DFT results

DFT-r2SCAN predicts that Mn on the Ni site at the (111) twin boundary in MnP-type NiSi (one solute atom per 1.14 nm²) (remark: not checked against measurements) has an impurity segregation energy at the most favourable site with respect to a substitutional lattice site in bulk NiSi (negative = exothermic) of -0.33 eV.